Calculated properties

At the r2SCAN level, polar o-HfO$_{2}$ with 3.12% of the cations replaced by Ca and 1.56% of the O sites left vacant as compensation ((111) epitaxial film, biaxial strain of 0%, alloy modelled by one Hf$_{31}$CaO$_{63}$ SQS, spatially uniform switching via a tetragonal structure) (remark: not checked against measurements) shows a switching barrier of 70.2 meV per formula unit, an energy of the reversed state relative to the start, with the dopants left in place of 16.4 meV per formula unit and a spontaneous polarization (half the charge switched along c) of 47.9 μC/cm². According to HSE06 on r2SCAN+rVV10 geometries, wurtzite Al0.75Sc0.25N with Ca on 12.5% of the cation sites and compensating vacancies on 4.17% of the N sites (stress-free, one quasi-random Al30Sc12Ca6N46 cell, lowest unconstrained path found for polarization reversal in 48 formula units) (remark: not checked against measurements) has a switching barrier of 58.5 meV per formula unit. At the LDA level, Pca2₁ HfO$_{2}$ with 6.25% Si on the cation sites ((001) epitaxial film, biaxial strain of -1%, alloy modelled by one Hf$_{30}$Si$_{2}$O$_{64}$ SQS, spatially uniform switching via a tetragonal structure) (remark: not checked against measurements; the tetragonal structure is distorted) shows a switching barrier of 52.3 meV per formula unit, an energy of the reversed state relative to the start, with the dopants left in place of 12.9 meV per formula unit and a spontaneous polarization (half the charge switched along c) of 50.3 μC/cm². At the r2SCAN+rVV10 level, Ca/Ti co-substituted wurtzite GaN with cation-site fractions of 12.5% Ca and 12.5% Ti (fully relaxed, one Ga$_{36}$Ca$_{6}$Ti$_{6}$N$_{48}$ SQS, lowest unconstrained polarization switching pathway found for 48 f.u.) (remark: not checked against measurements) shows a switching barrier of 79.2 meV per formula unit. At the PBEsol level, wurtzite Al0.67Sc0.33N with La on 8.33% of the cation sites ((0001) film at -2% biaxial strain, one quasi-random Al28Sc16La4N48 cell, lowest unconstrained path found for polarization reversal in 48 formula units) (remark: not checked against measurements) shows a switching barrier of 59.0 meV per formula unit. At the r2SCAN level, wurtzite GaN with 8.33% B on the cation sublattice ((0001)-oriented film at -2% epitaxial strain, biaxial, one Ga$_{44}$B$_{4}$N$_{48}$ special quasirandom structure, uniform switching through the hexagonal layered (h-BN-type) phase) (remark: not checked against measurements) shows a switching barrier of 526.1 meV per formula unit and an energy of the reversed state relative to the start, with the dopants left in place of -0.2 meV per formula unit. According to r2SCAN+rVV10, Mg/Ti co-substituted wurtzite AlN with cation-site fractions of 8.33% Mg and 8.33% Ti (zero stress, one Al$_{40}$Mg$_{4}$Ti$_{4}$N$_{48}$ SQS supercell, coherent switching path through the planar layered-hexagonal structure) (remark: not checked against measurements) has a switching barrier of 143.7 meV per formula unit, an energy of the reversed state relative to the start, with the dopants left in place of 5.8 meV per formula unit and a spontaneous polarization (half the charge switched along c) of 129.0 μC/cm². At the HSE06 on r2SCAN+rVV10 geometries level, Zn-substituted wurtzite AlN, 6.25% on cation sites, with 2.08% of N sites vacant to compensate (zero stress, one Al$_{45}$Zn$_{3}$N$_{47}$ SQS supercell, coherent switching path through the planar layered-hexagonal structure) (remark: not checked against measurements) shows a switching barrier of 193.5 meV per formula unit. At the r2SCAN+rVV10 level, wurtzite ZnO with 33.3% Cd on the cation sublattice (fully relaxed, one Zn$_{32}$Cd$_{16}$O$_{48}$ SQS, lowest unconstrained polarization switching pathway found for 48 f.u.) (remark: not checked against measurements) shows a switching barrier of 55.8 meV per formula unit. According to r2SCAN, Al-doped polar orthorhombic (Pca2_1) Hf$_{0.5}$Zr$_{0.5}$O$_{2}$ with Al on 6.25% of cation sites, compensating vacancies on 1.56% and uncompensated vacancies on 1.56% of the O sites (σ = 0, Hf$_{15}$Zr$_{15}$Al$_{2}$O$_{62}$ SQS (one configuration), homogeneous P reversal through P4_2/nmc) (remark: not checked against measurements; the tetragonal structure is distorted) has a switching barrier of 60.5 meV per formula unit, an energy of the reversed state relative to the start, with the dopants left in place of 53.8 meV per formula unit and a spontaneous polarization (half the charge switched along c) of 47.7 μC/cm². According to LDA, Zn/Nb co-substituted wurtzite GaN with cation-site fractions of 8.33% Zn and 4.17% Nb (fully relaxed, one Ga$_{42}$Zn$_{4}$Nb$_{2}$N$_{48}$ SQS, lowest unconstrained polarization switching pathway found for 48 f.u.) (remark: not checked against measurements) has a switching barrier of 114.0 meV per formula unit. According to HSE06 on r2SCAN+rVV10 geometries, wurtzite Al$_{0.67}$Sc$_{0.33}$N with 2.08% La on the cation sublattice (fully relaxed, one Al$_{31}$Sc$_{16}$LaN$_{48}$ SQS, lowest unconstrained polarization switching pathway found for 48 f.u.) (remark: not checked against measurements) has a switching barrier of 66.7 meV per formula unit. According to r2SCAN+rVV10, polar Pca2₁ Hf$_{0.5}$Zr$_{0.5}$O$_{2}$ with cation-site fractions of 12.5% Al and 12.5% Nb (zero stress, single Hf$_{12}$Zr$_{12}$Al$_{4}$Nb$_{4}$O$_{64}$ SQS cell, homogeneous polarization switching with polar and spacer layers interchanged) (remark: not checked against measurements) has a switching barrier of 26.0 meV per formula unit, an energy of the reversed state relative to the start, with the dopants left in place of 8.9 meV per formula unit and a spontaneous polarization (half the charge switched along c) of 37.8 μC/cm². At the HSE06 on r2SCAN+rVV10 geometries level, polar orthorhombic (Pca21) ZrO2 with Al on 3.12% of the cation sites, Gd on 3.12% of the cation sites and compensating vacancies on 1.56% of the O sites (stress-free, one quasi-random Zr30AlGdO63 cell, lowest unconstrained path found for polarization reversal in 32 formula units) (remark: not checked against measurements) shows a switching barrier of 13.6 meV per formula unit. At the r2SCAN+rVV10 level, Y-doped polar orthorhombic (Pca2_1) HfO$_{2}$ with Y on 6.25% of cation sites, compensating vacancies on 1.56% and uncompensated vacancies on 1.56% of the O sites (σ = 0, Hf$_{30}$Y$_{2}$O$_{62}$ SQS (one configuration), homogeneous P reversal through P4_2/nmc) (remark: not checked against measurements) shows a switching barrier of 72.7 meV per formula unit, an energy of the reversed state relative to the start, with the dopants left in place of 26.7 meV per formula unit and a spontaneous polarization (half the charge switched along c) of 49.4 μC/cm². According to r2SCAN+rVV10, Si-substituted wurtzite GaN (cation-site fraction 18.8%) with compensating cation vacancies (cation-site fraction 6.25%) (zero stress, one Ga$_{36}$Si$_{9}$N$_{48}$ SQS supercell, coherent switching path through the planar layered-hexagonal structure) (remark: not checked against measurements) has a switching barrier of 423.4 meV per formula unit, an energy of the reversed state relative to the start, with the dopants left in place of 9.8 meV per formula unit and a spontaneous polarization (half the charge switched along c) of 139.1 μC/cm².